Simulation summary

At the LAK on r2SCAN geometries level, a Ga atom (bonded to 4 O at 1.82 to 1.85 Å) in a-InGaZnO₄ (cooling rate 3 K/ps) (defect-free, melt-quenched sample 3) (remark: such values missed their lab check; a learned potential made the glass; the sign means little, as η is near 1) shows a ⁷¹Ga quadrupole coupling C_Q (eQV_zz/h) of -9.0 MHz.